Compound & Space group & Case & Method & Remark & Result \\
\hline
triclinic RbMnCl3·2H2O & P-1, triclinic & (021)-oriented surface, outermost layer ClH, subsurface RbMnClH2O2 & r2SCAN+U & - & μ_loc (topmost Mn atoms) 4.21 μ_B \\
monoclinic BaVAs2O8 & P21/c, monoclinic & (100)-oriented surface, outermost layer O, subsurface O, O and BaAs & r2SCAN+U & - & μ_loc (topmost V atoms) 0.70 μ_B \\
monoclinic Ca2MnTa2O8 & C2/c, monoclinic & (100)-oriented surface, outermost layer half a layer of Mn, subsurface O & r2SCAN+U & - & μ_loc (topmost Mn atoms) 3.90 μ_B \\
monoclinic BaMn3O6 & C2/m, monoclinic & (110)-oriented surface, outermost layer BaO, subsurface 2 O & r²SCAN & - & μ_loc (topmost Mn atoms) 3.14 μ_B \\
elpasolite Cs2KFeF6 & - & (111)-oriented surface, outermost layer half a layer of K, subsurface Cs & r2SCAN+U & - & μ_loc (topmost Fe atoms) 4.05 μ_B \\
ErCoSi & Pnma & (100) surface, ending in Er over Co & r²SCAN & 4f moments left out & μ_loc (topmost Co atoms) 0.67 μ_B \\
GdCu2Si2 & I4/mmm & (103) surface, ending in Cu over Si & r²SCAN & - & μ_loc (topmost Gd atoms) 7.08 μ_B \\
B2 zirconium cobalt & - & (110)-oriented surface, outermost layer ZrCo, subsurface ZrCo & r²SCAN & - & μ_loc (topmost Co atoms) 1.21 μ_B \\
tetragonal barium cobalt vanadate (BaCo2V2O8) & I41/acd, tetragonal & (101)-oriented surface, outermost layer O (out of CoO2), subsurface CoO (out of CoO2) and O & r2SCAN+U & - & μ_loc (topmost Co atoms) 2.50 μ_B \\
rhombohedral CoSnF6 & R-3, rhombohedral & (01-12)-oriented surface, outermost layer half a layer of F, subsurface 2 F and CoSn & r2SCAN+U & - & μ_loc (topmost Co atoms) 2.61 μ_B \\
double perovskite strontium iron molybdate & I4/m, tetragonal & (001)-oriented surface, outermost layer half a layer of Sr2O2, subsurface FeMoO4 & r²SCAN & - & μ_loc (topmost Fe atoms) 3.45 μ_B \\
trigonal CaMnTeO6 & P312, trigonal & (11-21)-oriented surface, outermost layer half a layer of O, subsurface half a layer of CaO2, half a layer of O and MnTe & r2SCAN+U & - & μ_loc (topmost Mn atoms) 2.35 μ_B \\
Cr5Ge3 & I4/mcm & (110) surface, ending in half a plane of Ge over Cr2Ge & r²SCAN & - & μ_loc (topmost Cr atoms) 3.35 μ_B \\
hexagonal iron iodate (Fe(IO3)3) & P63, hexagonal & (11-20)-oriented surface, outermost layer half a layer of Fe, subsurface O & r²SCAN & - & μ_loc (topmost Fe atoms) 3.61 μ_B \\
rhombohedral Zr2Co3Ir & R-3m, rhombohedral & (01-12)-oriented surface, outermost layer half a layer of Co, subsurface Zr & r²SCAN & - & μ_loc (topmost Co atoms) 1.81 μ_B \\
orthorhombic manganese aluminum germanide (MnAlGe) & Pnma, orthorhombic & (210)-oriented surface, outermost layer MnAlGe, subsurface MnAlGe & r²SCAN & - & μ_loc (topmost Mn atoms) 3.63 μ_B \\
monoclinic Y2Cr2C3 & C2/m, monoclinic & (001)-oriented surface, outermost layer Y, subsurface C & r²SCAN & - & μ_loc (topmost Cr atoms) 0.37 μ_B \\
monoclinic CrNbSe5 & P21/m, monoclinic & (101)-oriented surface, outermost layer Se, subsurface Se, Se and Se & r2SCAN+rVV10 & - & μ_loc (topmost Cr atoms) 2.83 μ_B \\
Rb2KFeF6 & Fm-3m & (111) surface, ending in half a plane of K over Rb & r2SCAN+U & - & μ_loc (topmost Fe atoms) 4.06 μ_B \\
tetragonal SrRuO4 & I41/a, tetragonal & (101)-oriented surface, outermost layer Sr, subsurface O & r²SCAN & - & μ_loc (topmost Ru atoms) 0.78 μ_B \\
cubic Ca6NbO8 & Fm-3m, cubic & (110)-oriented surface, outermost layer half a layer of Ca, subsurface 2 O & r²SCAN & - & μ_loc (topmost Nb atoms) 0.00 μ_B \\
hexagonal Hf3Ti3NiSb2 & P-62m, hexagonal & (10-10)-oriented surface, outermost layer Hf, subsurface Sb & r²SCAN & - & μ_loc (topmost Ti atoms) 0.57 μ_B \\
ilmenite-type NiMnO3 & R-3 & (0001) surface, ending in Ni over 3 O & r2SCAN+U & - & μ_loc (topmost Ni atoms) 1.56 μ_B; μ_loc (topmost Mn atoms) 2.56 μ_B \\
monoclinic cobalt hydroxychloride (Co2(OH)3Cl) & C2/m, monoclinic & (110)-oriented surface, outermost layer half a layer of Co, subsurface H & r2SCAN+U & - & μ_loc (topmost Co atoms) 2.47 μ_B \\
monoclinic TlTi5Se8 & C2/m, monoclinic & (010)-oriented surface, outermost layer TlTi5Se8, subsurface TlTi5Se8 & r²SCAN & - & μ_loc (topmost Ti atoms) 0.64 μ_B \\
BaCaMnTe3 & Cmcm & (001) surface, ending in half a plane of Ca over Te & r2SCAN+rVV10 & - & μ_loc (topmost Mn atoms) 4.29 μ_B \\
triclinic vanadium fluorophosphate (V(PO4)F) & P-1, triclinic & (011)-oriented surface, outermost layer O, subsurface F and PO & r2SCAN+U & - & μ_loc (topmost V atoms) 0.80 μ_B \\
full-Heusler Co2CrGa & - & (111)-oriented surface, outermost layer half a layer of Ga, subsurface Co & r²SCAN & - & μ_loc (topmost Co atoms) 1.55 μ_B; μ_loc (topmost Cr atoms) 1.89 μ_B \\
monoclinic Gd5Ir2 & C2/c, monoclinic & (110)-oriented surface, outermost layer Gd, subsurface Ir & r²SCAN & - & μ_loc (topmost Gd atoms) 7.21 μ_B \\
rhombohedral SRO (SrRuO3) & R-3c, rhombohedral & (10-11)-oriented surface, outermost layer half a layer of Ru, subsurface O & r²SCAN & - & μ_loc (topmost Ru atoms) 0.51 μ_B \\
hexagonal Gd3ZnAlS7 & P63, hexagonal & (10-10)-oriented surface, outermost layer half a layer of Zn, subsurface S & r²SCAN & - & μ_loc (topmost Gd atoms) 6.96 μ_B \\
orthorhombic RuIr3O8 & Immm, orthorhombic & (101)-oriented surface, outermost layer half a layer of Ru, subsurface O & r²SCAN & - & μ_loc (topmost Ru atoms) 0.35 μ_B \\